1. monoclinic B2CS3Zr6 (space group No. 12): DFT (r2SCAN) average imaginary part of the interband relative permittivity (800–2500 nm) 9.2
2. tetragonal GaMg2SiSr (space group No. 107): DFT (r2SCAN) average imaginary part of the interband relative permittivity (800–2500 nm) 11
3. orthorhombic Cu2PtSe4 (space group No. 74): DFT (r2SCAN) average imaginary part of the interband relative permittivity (800–2500 nm) 20
4. tetragonal AuBa2Ge3Zn4 (space group No. 115): DFT (r2SCAN) average imaginary part of the interband relative permittivity (800–2500 nm) 26
5. hexagonal Ga3Ni2Y (space group No. 191): DFT (r2SCAN) average imaginary part of the interband relative permittivity (800–2500 nm) 21
6. Rh2Ge3 (space group C2/m): DFT (r2SCAN) average imaginary part of the interband relative permittivity (800–2500 nm) 23
7. orthorhombic Ca2Cu4Ge4Y (space group No. 71): DFT (r2SCAN) average imaginary part of the interband relative permittivity (800–2500 nm) 24
8. monoclinic Pt5Zn (space group No. 12): DFT (r2SCAN) average imaginary part of the interband relative permittivity (800–2500 nm) 61
9. orthorhombic Ni4Sc2Si4Zr (space group No. 71): DFT (r2SCAN) average imaginary part of the interband relative permittivity (800–2500 nm) 27
10. tetragonal B2InRh5Zn2 (space group No. 127): DFT (r2SCAN) average imaginary part of the interband relative permittivity (800–2500 nm) 30
11. rhombohedral Rh4Y3Zn (space group No. 166): DFT (r2SCAN) average imaginary part of the interband relative permittivity (800–2500 nm) 38
12. VNi6Sn (space group P4/mmm): DFT (r2SCAN) average imaginary part of the interband relative permittivity (800–2500 nm) 63
13. orthorhombic GaLaPt2 (space group No. 62): DFT (r2SCAN) average imaginary part of the interband relative permittivity (800–2500 nm) 31
14. tetragonal CoSi3Sm (space group No. 107): DFT (r2SCAN) average imaginary part of the interband relative permittivity (800–2500 nm) 30
15. tetragonal AlCuGa2Sr (space group No. 119): DFT (r2SCAN) average imaginary part of the interband relative permittivity (800–2500 nm) 20
16. monoclinic NiScSi2Zr (space group No. 12): DFT (r2SCAN) average imaginary part of the interband relative permittivity (800–2500 nm) 29
17. tetragonal Ag2P2Sr (space group No. 139): DFT (r2SCAN) average imaginary part of the interband relative permittivity (800–2500 nm) 10
18. orthorhombic Ge4La3Pd2Zn2 (space group No. 71): DFT (r2SCAN) average imaginary part of the interband relative permittivity (800–2500 nm) 25
19. monoclinic CoNiP2Ti4 (space group No. 6): DFT (r2SCAN) average imaginary part of the interband relative permittivity (800–2500 nm) 38
20. tetragonal As3GeNi4Y2 (space group No. 115): DFT (r2SCAN) average imaginary part of the interband relative permittivity (800–2500 nm) 29
21. BaZnGa (space group C2/m): DFT (r2SCAN) average imaginary part of the interband relative permittivity (800–2500 nm) 25
22. tetragonal Fe4Si (space group No. 87): DFT (r2SCAN) average imaginary part of the interband relative permittivity (800–2500 nm) 32
23. tetragonal Co3Pd5 (space group No. 123): DFT (r2SCAN) average imaginary part of the interband relative permittivity (800–2500 nm) 40
24. Zr2IrPd (space group P21/m): DFT (r2SCAN) average imaginary part of the interband relative permittivity (800–2500 nm) 38